formula & case & functional & remark & result \\
\hline
amorphous In-Zn mixed oxide with a molar In-to-Zn ratio of 2:1 & O atom (neighbours Zn at 1.90 Å (which has 4 O), In at 2.18 Å (5 O), In at 2.22 Å (6 O), In at 2.40 Å (6 O)), quenched sample no. 7, free of defects, convolved with a 1 eV broadening function, energies calibrated on the observed peak of ZnO & r²SCAN with half a core hole & not checked against measurements; a learned potential made the glass & O K-edge XAS peak cross-section (1st of 4 peaks) 1.11 Mb; O K-edge absorption cross section at the 2nd of 4 peaks 1.05 Mb; O K-edge XANES peak cross-section (peak 3 of 4) 0.41 Mb; O K-edge NEXAFS peak height (absolute cross section, 4th of 4 peaks) 0.44 Mb \\
InGaZnO4 (amorphous, low density, 5.53 g/cm³) & O atom (neighbours Ga at 1.94 Å (which has 5 O), In at 2.08 Å (4 O), In at 2.19 Å (6 O); 3.5 Å from the defect) at an O vacancy (charge 0; the missing O was bonded to 2 In and 2 Ga; nearest metals Ga at 1.7 Å, In at 1.8 Å, In at 2.4 Å, Ga at 2.5 Å and In at 3.3 Å), broadening of 1 eV, energy axis shifted so the ZnO peak matches experiment & r²SCAN with half a core hole & not checked against measurements; a learned potential made the glass & O K-edge XAS peak cross-section (1st of 3 peaks) 1.14 Mb; O K-edge absorption cross section at the 2nd of 3 peaks 0.78 Mb; O K-edge XANES peak cross-section (peak 3 of 3) 0.52 Mb \\
amorphous In-Ga mixed oxide with a molar In-to-Ga ratio of 1:5 & O atom (neighbours Ga at 1.85 Å (which has 5 O), Ga at 1.87 Å (4 O), In at 2.16 Å (5 O)), quenched sample no. 6, free of defects, convolved with a 1 eV broadening function, energies calibrated on the observed peak of ZnO & r²SCAN with a full core hole & not checked against measurements; a learned potential made the glass & O K-edge XAS peak cross-section (1st of 4 peaks) 1.33 Mb; O K-edge absorption cross section at the 2nd of 4 peaks 1.18 Mb; O K-edge XANES peak cross-section (peak 3 of 4) 0.49 Mb; O K-edge NEXAFS peak height (absolute cross section, 4th of 4 peaks) 0.42 Mb \\
amorphous Ga-Zn mixed oxide with a molar Ga-to-Zn ratio of 2:1 & O atom (neighbours Ga at 1.82 Å (which has 4 O), Ga at 1.94 Å (4 O), Ga at 1.95 Å (4 O); 1.69 Å from the defect) at an O vacancy (charge +2; the missing O was bonded to 2 Ga and 1 Zn; nearest metals Ga at 1.9 Å, Ga at 2.1 Å, Zn at 2.5 Å, Ga at 3.4 Å and Ga at 3.5 Å), broadening of 1 eV, energy axis shifted so the ZnO peak matches experiment & r²SCAN with a full core hole & not checked against measurements; a learned potential made the glass & O K-edge XAS peak cross-section (1st of 3 peaks) 1.72 Mb; O K-edge absorption cross section at the 2nd of 3 peaks 0.80 Mb; O K-edge XANES peak cross-section (peak 3 of 3) 0.54 Mb \\
amorphous Ga2O3 & O atom (neighbours Ga at 1.84 Å (which has 4 O), Ga at 1.92 Å (4 O), Ga at 1.95 Å (4 O)), defect-free melt-quenched model 7, after rearrangement to a lower-energy configuration, 1 eV broadening, energies calibrated against the measured peak of ZnO & LAK with a full core hole on r²SCAN geometries & not checked against measurements; a learned potential made the glass & O K-edge XAS peak cross-section (1st of 2 peaks) 1.66 Mb; O K-edge absorption cross section at the 2nd of 2 peaks 0.49 Mb \\
amorphous Ga-Zn mixed oxide with a molar Ga-to-Zn ratio of 5:1 & O atom (neighbours Ga at 1.83 Å (which has 4 O), Ga at 1.96 Å (5 O), Ga at 1.97 Å (5 O)), quenched sample no. 7, free of defects, convolved with a 1 eV broadening function, energies calibrated on the observed peak of ZnO & r²SCAN with a full core hole & not checked against measurements; a learned potential made the glass & O K-edge XAS peak cross-section (1st of 3 peaks) 1.02 Mb; O K-edge absorption cross section at the 2nd of 3 peaks 0.82 Mb; O K-edge XANES peak cross-section (peak 3 of 3) 0.46 Mb \\
amorphous In-Ga-Zn oxide (In:Ga:Zn = 2:3:1) & O atom (neighbours Ga at 1.83 Å (which has 4 O), In at 2.11 Å (6 O), In at 2.19 Å (6 O)), defect-free, quenched sample 3, 1 eV broadening, energy scale calibrated to ZnO's measured peak & r²SCAN with a full core hole & not checked against measurements; a learned potential made the glass & O K-edge XAS peak cross-section (1st of 3 peaks) 1.19 Mb; O K-edge absorption cross section at the 2nd of 3 peaks 0.81 Mb; O K-edge XANES peak cross-section (peak 3 of 3) 0.43 Mb \\
a-InGaZnO (In:Ga:Zn = 2:1:3) & O atom (neighbours In at 2.15 Å (which has 6 O), In at 2.18 Å (6 O), In at 2.22 Å (6 O), In at 2.28 Å (5 O)), quenched sample no. 3, free of defects, convolved with a 1 eV broadening function, energies calibrated on the observed peak of ZnO & r²SCAN with a full core hole & not checked against measurements; a learned potential made the glass & O K-edge XAS peak cross-section (1st of 5 peaks) 1.02 Mb; O K-edge absorption cross section at the 2nd of 5 peaks 0.94 Mb; O K-edge XANES peak cross-section (peak 3 of 5) 0.65 Mb; O K-edge NEXAFS peak height (absolute cross section, 4th of 5 peaks) 0.64 Mb; O K-edge NEXAFS peak height (absolute cross section, 5th of 5 peaks) 0.42 Mb \\
amorphous Ga-Zn oxide (Ga:Zn = 1:1) & O atom (neighbours Zn at 1.84 Å (which has 4 O), Zn at 1.85 Å (4 O), Zn at 1.94 Å (4 O)), defect-free, quenched sample 1, 1 eV broadening, energy scale calibrated to ZnO's measured peak & LAK with a full core hole on r²SCAN geometries & not checked against measurements; a learned potential made the glass & O K-edge XAS peak cross-section (1st of 3 peaks) 0.87 Mb; O K-edge absorption cross section at the 2nd of 3 peaks 0.37 Mb; O K-edge XANES peak cross-section (peak 3 of 3) 0.40 Mb \\
amorphous In-Zn mixed oxide with a molar In-to-Zn ratio of 1:1 & O atom (neighbours Zn at 1.89 Å (which has 4 O), Zn at 1.96 Å (5 O), In at 2.06 Å (5 O)), quenched sample no. 5, free of defects, convolved with a 1 eV broadening function, energies calibrated on the observed peak of ZnO & LAK with a full core hole on r²SCAN geometries & not checked against measurements; a learned potential made the glass & O K-edge XAS peak cross-section (1st of 4 peaks) 0.78 Mb; O K-edge absorption cross section at the 2nd of 4 peaks 0.90 Mb; O K-edge XANES peak cross-section (peak 3 of 4) 0.46 Mb; O K-edge NEXAFS peak height (absolute cross section, 4th of 4 peaks) 0.48 Mb \\
a-InGaZnO (In:Ga:Zn = 2:1:1) & O atom (neighbours Ga at 1.82 Å (which has 4 O), In at 2.07 Å (5 O), In at 2.17 Å (5 O)), quenched sample no. 5, free of defects, convolved with a 1 eV broadening function, energies calibrated on the observed peak of ZnO & r²SCAN with a full core hole & not checked against measurements; a learned potential made the glass & O K-edge XAS peak cross-section (1st of 2 peaks) 1.17 Mb; O K-edge absorption cross section at the 2nd of 2 peaks 0.41 Mb \\
amorphous In-Ga mixed oxide with a molar In-to-Ga ratio of 1:1 & O atom (neighbours Ga at 2.01 Å (which has 5 O), In at 2.16 Å (5 O), In at 2.24 Å (4 O), In at 2.34 Å (6 O); 2.62 Å from the defect) at an O vacancy (charge +2; the missing O was bonded to 2 In and 1 Ga; nearest metals In at 2.3 Å, In at 2.4 Å, Ga at 3.3 Å, In at 3.4 Å and In at 3.6 Å), broadening of 1 eV, energy axis shifted so the ZnO peak matches experiment & r²SCAN with a full core hole & not checked against measurements; a learned potential made the glass & O K-edge XAS peak cross-section (1st of 2 peaks) 1.29 Mb; O K-edge absorption cross section at the 2nd of 2 peaks 0.63 Mb \\